Calculations on the aqueous cleavage of the Si-O bond of SiF3-OAl(OH)3⁻ (a cluster model of a silicate of Al) by acid hydrolysis with H3O⁺ (1 M etchant, 3 more waters treated explicitly, associative channel) with ωB97M-V/SMD//B3LYP-D4 (remark: this method missed its lab check; the change with temperature is unreliable; the metal has fewer neighbors than in many solids, so may react far more easily than its film; the metal may hold too few waters; forms with a further bridge, which can be much lower, were left out) yield an activation free energy at 80 °C (largest rise from the reactants or any earlier minimum) of 44.4 kJ/mol, a per-bond log10 TST rate (rate in s⁻¹) for 1 M etchant at T = 80 °C of 6.3, an activation free energy at 160 °C (largest rise from the reactants or any earlier minimum) of 59.1 kJ/mol and a per-bond log10 TST rate (rate in s⁻¹) for 1 M etchant at T = 160 °C of 5.8.